DFT results

trigonal CuPd2Pt3 in P-3m1, at 9 GPa by PBEsol -> density of states within about 0.2 eV of the Fermi level 1.449 states/eV per atom
tetragonal TaMo4N4 in I4/m by HSE06 -> density of states within about 0.2 eV of the Fermi level 0.206 states/eV per atom
shandite-type Pb2Rh3S2, +1.6% biaxial strain in the (0001) plane by optB88-vdW -> density of states within about 0.2 eV of the Fermi level 0.579 states/eV per atom, energy relative to the unstrained cell 5.662 meV/atom, mean in-plane stress, positive in tension 2.348 GPa
orthorhombic Ni3CoPt4Mn in Imm2, +1% biaxial strain in the (001) plane by PBEsol -> density of states within about 0.2 eV of the Fermi level 1.077 states/eV per atom, spin polarisation near the Fermi level -35.03 %, largest spin moment on one atom 3.254 μB, energy relative to the unstrained cell 3.198 meV/atom, mean in-plane stress, positive in tension 3.928 GPa